First-principles data

Compound & Space group & Method & Calculated band gap [eV] & observed \\
\hline
AlGa3P2As2 & Pm & LDA & 0.98 & - \\
fluorite CdF2 & Fm-3m & PBEsol & 2.88 & band gap 8.0 eV (cubic fluorite) \\